Computed values

At the rev-vdW-DF2 level, the reaction Ru(C2H5)Cp(CO)2* → RuCp(CO)2* + C2H5* on Ru(10-15) precovered with 4.1 C2H5 per nm² (slab area 1.69 × 10⁻¹⁴ cm² per cell) (remark: this method missed its lab check on clean surfaces' barriers) shows an activation barrier from the adsorbed reactant of 0.68 eV.
According to HISS, the arsenic–chlorine complex (As(Si)–Cl(i)) in diamond cubic Si (total spin moment of 1 μB in the +1 charge state and 0 μB in the 0 charge state, with a metastable structure in the 0 charge state) (remark: one charge is never the lowest (negative U); such values missed their lab check) has a relaxation energy (charge +1, from the geometry of charge 0) of 0.33 eV and a relaxation energy (charge 0, from the geometry of charge +1) of 0.24 eV.
According to r2SCAN-D4//ωB97X-D3(BJ), the gas-phase dissociative electron attachment e⁻ + Hf(OMe)3(OSiMe3) → Hf(OMe)2(OSiMe3) + OCH3⁻ (remark: not checked against measurements) has a thermochemical threshold energy at 0 K of 3.51 eV.
At the HSE06-D3(BJ)//r2SCAN+rVV10 level, the etch step (*N)2(*NH)SiCl + H2O(g) → (*N)2(*NH)Si(OH) + HCl(g) (H2O replacing Cl) on β-Si3N4(0001) with 6.0 NH2 and 6.0 NH per nm² (1.50 nm² cell) shows a calculated gap of the thin slab with its surface states (before the step) of 4.36 eV, a highest occupied level of the slab (before the step, relative to vacuum) of -5.13 eV, a lowest unoccupied level of the slab (before the step, relative to vacuum) of -0.77 eV, a calculated gap of the thin slab with its surface states (after the step, with any gaseous product gone) of 4.16 eV, a highest occupied level of the slab (after the step, with any gaseous product gone, relative to vacuum) of -4.97 eV and a lowest unoccupied level of the slab (after the step, with any gaseous product gone, relative to vacuum) of -0.81 eV.
According to r²SCAN, cubic ZrN (space group #225) (relaxed (110)[1-10] shear, constant hydrostatic P = 8 GPa, stress and strain measured from the pressurized state) has a stiffness of the softest long-wavelength acoustic wave (at 10.5% shear strain) of 85.4 GPa.
According to r²SCAN, an In atom (bonded to 5 O; 3.90 Å from the defect) at an O vacancy holding two H (charge +2; as one H on metal and a hydroxyl; the missing O was bonded to 2 In and 2 Zn; nearest metals In at 1.9 Å, Zn at 2.1 Å, Zn at 2.2 Å, In at 2.6 Å and Zn at 3.7 Å) in amorphous In-Ga-Zn oxide (In:Ga:Zn = 5:1:3) (remark: not checked against measurements; a learned potential made the glass; without the cell's charged background, about 0.2 eV higher per unit of positive charge; with the core hole its sign may differ) has an initial-state In 1s binding-energy shift (relative to its element's mean in the defect-free film) of 0.30 eV and an initial-state In 1s binding-energy shift (relative to the same atom without the defect) of 0.15 eV.
According to G0W0@ωB97X-D3(BJ)//ωB97X-D3(BJ), gaseous B(vinyl) (name: vinylboron) has a binding energy of occupied level 1 (counted from the highest, with levels of like energy grouped) of 8.8 eV, a binding energy of occupied level 2 (counted from the highest, with levels of like energy grouped) of 11.7 eV, a binding energy of occupied level 3 (counted from the highest, with levels of like energy grouped) of 14.1 eV, a binding energy of occupied level 4 (counted from the highest, with levels of like energy grouped) of 15.6 eV and a binding energy of occupied level 5 (counted from the highest, with levels of like energy grouped) of 17.5 eV.
At the binary-encounter-Bethe (BEB) theory on G0W0 levels//ωB97X-D3(BJ) level, gaseous InMe2(OSiMe3) (name: dimethyl(trimethylsiloxo)indium) (remark: not checked against measurements) shows a total electron-impact ionization cross section at 10 eV of 0.0827 Å², a total electron-impact ionization cross section at 12 eV of 0.967 Å², a total electron-impact ionization cross section at 15 eV of 3.61 Å², a total electron-impact ionization cross section at 20 eV of 9.62 Å², a total electron-impact ionization cross section at 30 eV of 17.9 Å² and a total electron-impact ionization cross section at 50 eV of 24.6 Å².
According to r2SCAN+rVV10, a free-standing (111) film of 6 cation layers cut from polar orthorhombic (Pca21) ZrO2 (polar axis c, 1×2 cell, with 2 × (OH⁻ added on the positive face and H⁺ added on the negative face), doped with 2 Al for Zr and 1 O vacancy per 92 Å² cell, dopants in the outermost cation layer at the polarization's positive face) (remark: not checked against measurements; includes a lasting rearrangement of the host) has a mean effective coordination number of Al of 4.85, a mean bond length of Al of 1.865 Å, a mean Bader charge of Al of 2.50 e, a shortest distance from Al to Al of 3.45 Å, a shortest distance from Al to O vacancy of 2.43 Å and a mean change in the bond vectors far from the dopants of 0.01 Å.
At the r2SCAN-D4/SMD//B3LYP-D4 with no outer waters level, the aqueous equilibrium [Hf(OH)4(H2O)2] + C7H6O2 ⇌ [Hf(C7H5O2)(OH)3(H2O)2] + H2O (ligand, in any protonation state: benzoate) (remark: not checked against measurements, and ωB97M-V/SMD's mean absolute error on binding constants is 9.3 log units) shows a log10 of the equilibrium constant at 25 °C of 4.4.
According to r2SCAN-D4//ωB97X-D3(BJ), the gas-phase ligand exchange AlH(CH3CH(CH3)O)(CH3) + SiH4 → AlH2(CH3CH(CH3)O) + SiH3CH3 (remark: not checked against measurements) has an activation enthalpy at 298 K (from separated reactants, singlet path) of 92.9 kJ/mol.
At the harmonic transition-state theory on RPBE//rev-vdW-DF2 level, SiH2I2(ads) → SiH2I(ads) + I(ads) on MoSi2(112) (tetragonal, Si termination, Cl precoverage 8.1 nm⁻²) (slab area 1.24 × 10⁻¹⁴ cm² per cell) (remark: the surface itself rearranges; the layer rearranges into a higher form than its reference, and a lower one may exist; the layer rearranges into a lower form than its reference; the layer has a lower arrangement that the search missed; may include a further rebuilding of the surface; the barrier may be too low, as DFT didn't follow the whole path) shows a log10 of the backward rate constant in s⁻¹ (300 °C, per site at unit coverages) of 8.7.